Calculated properties

| crystal | space group | system | theory | remark | result |
|---|---|---|---|---|---|
| HfO2 | Pca21 | Ta on Hf's site, net spin 1 μB at charge -4 and 0 μB at charge -5 | r2SCAN | an unsure charge correction; such energies were too low in their lab check | E_abs for electron photoemission to the conduction band from q = -5 (vertical) 0.75 eV; vertical emission energy for radiative hole capture at charge state -5 4.19 eV |
| alpha-quartz SiO2 | P3221 | interstitial Pt, net spin 1 μB at charge -1 and 0 μB at charge -2, in a metastable form at charge -2 | HSE06 | one charge is never the lowest (negative U); such energies were too low in their lab check | E_abs for electron photoemission to the conduction band from q = -2 (vertical) 2.94 eV; vertical emission energy for radiative hole capture at charge state -2 4.89 eV |
| beta-Si3N4 | P63/m | interstitial N, net spin 0 μB at charge -1 and 1 μB at charge -2, in a metastable form at charge -1 | DD-r2SCAN | one charge is never the lowest (negative U); such values missed their lab check | E_abs for electron photoemission to the conduction band from q = -2 (vertical) 4.63 eV; vertical emission energy for radiative hole capture at charge state -2 2.33 eV |
| indium gallium zinc oxide | P2/m | Si_{Ga}–V_{O} complex, with its cations ordered, on the O site with 1 Ga + 3 In neighbours at a mean 2.15 Å, net spin 0 μB at charge +3 and 1 μB at charge +2 | DD-r2SCAN | one charge is never the lowest (negative U); the pair isn't bound at some charges; such values missed their lab check | E_abs for electron photoemission to the conduction band from q = +2 (vertical) 1.83 eV; vertical emission energy for radiative hole capture at charge state +2 2.25 eV |